Simulation summary

Q: What does r2SCAN meta-GGA give for a Zn atom (bonded to 5 O; to 4 O without the defect; 2.67 Å from the defect) at interstitial H (charge +1; as a hydroxyl; nearest metals Ga at 2.3 Å, Zn at 2.4 Å, Zn at 2.4 Å, Ga at 2.7 Å and Zn at 2.7 Å) in In-Ga-Zn oxide (amorphous, 1:3:2 metal atomic ratio) (remark: such values missed their lab check; a learned potential made the glass)?
A: The zinc-67 quadrupolar coupling C_Q is 12.4 MHz and the electric-field-gradient (EFG) asymmetry η is 0.48.

Task: estimate the r2SCAN meta-GGA result for a Zn atom (bonded to 4 O; 3.71 Å from the defect) at an O vacancy holding one H (charge +1; as H on metal; the missing O was bonded to 2 Ga and 1 Zn; nearest metals Ga at 1.9 Å, Ga at 1.9 Å, Zn at 2.3 Å, Zn at 3.6 Å and Zn at 3.7 Å) in In-Ga-Zn oxide (amorphous, 1:4:1 metal atomic ratio) (remark: such values missed their lab check; a learned potential made the glass; the sign means little, as η is near 1).
Answer: zinc-67 quadrupolar coupling C_Q -17.5 MHz and electric-field-gradient (EFG) asymmetry η 0.91

Task: estimate the r2SCAN meta-GGA result for a Zn atom (bonded to 4 O; 3.42 Å from the defect) at interstitial H (charge -1; as H on metal; nearest metals In at 1.8 Å, In at 1.9 Å, Zn at 2.7 Å, Zn at 3.4 Å and In at 3.4 Å) in In-Ga-Zn oxide (amorphous, 5:1:3 metal atomic ratio) (remark: such values missed their lab check; a learned potential made the glass; usually not the lowest form at this charge; includes a lasting rearrangement of the glass).
Answer: zinc-67 quadrupolar coupling C_Q -18.2 MHz and electric-field-gradient (EFG) asymmetry η 0.21

Task: estimate the HSE06 on r²SCAN geometries result for a Zn atom (bonded to 4 O; to 3 O without the defect; 2.55 Å from the defect) at interstitial H (charge -1; as a hydroxyl; nearest metals Zn at 2.4 Å, Zn at 2.4 Å, Zn at 2.5 Å, Zn at 2.6 Å and Ga at 2.7 Å) in gallium zinc oxide (amorphous, 1 Ga per 1 Zn) (remark: such values missed their lab check; a learned potential made the glass; metals trap two of the electrons; includes a lasting rearrangement of the glass).
Answer: zinc-67 quadrupolar coupling C_Q -28.9 MHz

Q: What does r²SCAN with semicore states give for a Zn atom (bonded to 4 O at 1.93 to 1.97 Å) in In-Ga-Zn oxide (amorphous, 1:3:6 metal atomic ratio) (sample 7, generated by quenching, no defect introduced) (remark: such values missed their lab check; a learned potential made the glass)?
A: The zinc-67 quadrupolar coupling C_Q is 10.5 MHz.

Task: estimate the HSE06 on r²SCAN geometries result for a Zn atom (bonded to 4 O and 1 H; to 4 O without the defect; 2.15 Å from the defect) at an O vacancy with one H 3.9 Å away (charge -1; as H on metal; the missing O was bonded to 2 Ga and 2 Zn; the metals nearest to the vacant site are Ga at 1.4 Å, Ga at 1.7 Å, Ga at 2.1 Å, Ga at 3.0 Å and Ga at 3.6 Å) in gallium zinc oxide (amorphous, 5 Ga per 1 Zn) (remark: such values missed their lab check; a learned potential made the glass; metals trap two of the electrons).
Answer: zinc-67 quadrupolar coupling C_Q 26.5 MHz

Q: What does r²SCAN with semicore states give for a Zn atom (bonded to 5 O at 2.00 to 2.24 Å) in indium zinc oxide (amorphous, 1 In per 5 Zn) (sample 4, generated by quenching, no defect introduced) (remark: such values missed their lab check; a learned potential made the glass)?
A: The zinc-67 quadrupolar coupling C_Q is 10.1 MHz.

Q: What does r2SCAN meta-GGA give for a Zn atom (bonded to 3 O; to 4 O without the defect; 2.30 Å from the defect) at interstitial H (charge -1; as a hydroxyl; nearest metals Zn at 2.3 Å, Zn at 2.6 Å, In at 2.7 Å, In at 2.7 Å and In at 3.0 Å) in indium zinc oxide (amorphous, 5 In per 1 Zn) (remark: such values missed their lab check; a learned potential made the glass; it may ionize in a larger cell; metals trap two of the electrons, and in HSE06 such forms are almost never as stable as charge +1; includes a lasting rearrangement of the glass)?
A: The zinc-67 quadrupolar coupling C_Q is 23.5 MHz and the electric-field-gradient (EFG) asymmetry η is 0.15.